Simulation summary

Compound & Symmetry & Functional & Result \\
\hline
LaTh3As4 & Cmmm & r2SCAN+rVV10 & free-carrier plasma energy without interband screening 4.62 eV; smallest principal value of unscreened ħω_p 4.57 eV; lowest plasmon excitation energy 1.49 eV; energy width of the transparent range above the plasmon 0.00 eV; solar absorptivity of the opaque material 56 %; visible light transmittance of a 10 nm film 60 % \\
In1 Mn2 Zr2 & Cmmm & r²SCAN & free-carrier plasma energy without interband screening 3.65 eV; smallest principal value of unscreened ħω_p 2.43 eV; lowest plasmon excitation energy 14.23 eV; plasmonic quality factor −ε1/ε2 at 633 nm 0.03; solar absorptivity of the opaque material 43 %; visible light transmittance of a 10 nm film 22 % \\